Calculated properties

Formula; Space group; Method; Average Ba-site bond length (16 nearest neighbors) [Å]
monoclinic barium lanthanum palladium arsenide BaLaPd4As4; No. 12; PBEsol; 3.389
BaGa2Al2; C2/m; PBEsol; 3.513